[AsO₃(OH)]2- in aqueous media, tetrahedrally coordinated, S = 0 state / B3LYP-D4/C-PCM with no outer waters / internuclear distance between the most positively charged H and the O bonded to it 0.972 Å / zero-point energy correction 56.1 kJ/mol / CN(As) 4
reaction TiCpCl* → TiCl* + (Cp)* on Si-terminated C49-TiSi2(021) (axes a < c < b) / r2SCAN+rVV10//rev-vdW-DF2 (remark: this method puts whole depositions too far uphill; the surface itself rearranges) / reaction energy at infinite separation of the adsorbed species 1.10 eV
gaseous ZrCl4(OH2), name: aquatetrachlorozirconium / binary-encounter-Bethe (BEB) theory on Hartree-Fock orbitals with an ωB97M-V threshold (remark: not checked against measurements; Hartree-Fock's electronic state may differ from DFT's) / total ionisation cross section σ_ion for 100 eV electrons 17.4 Å² / total ionisation cross section σ_ion for 200 eV electrons 13.7 Å² / total ionisation cross section σ_ion for 500 eV electrons 8.01 Å² / total ionisation cross section σ_ion for 1000 eV electrons 4.85 Å²
monoclinic (P21/c) Hf₀.₅Zr₀.₅O₂ with La on 12.5% and Ce on 6.25% of cation sites and compensating vacancies on 3.12% of O sites, unstressed, disorder represented by a single Hf₁₃Zr₁₃La₄Ce₂O₆₂ quasirandom cell / r2SCAN+rVV10 / effective coordination number of Ce 6.5 / average length of bonds to Ce 2.273 Å / effective coordination number of O 3.2 / average length of bonds to O 2.156 Å